Calculated properties

crystal & space group & functional & calculated E$_{gap}$ [eV] \\
\hline
ordered Sc$_{0.5}$Al$_{0.5}$N & C2 & r2SCANh & 2.07 \\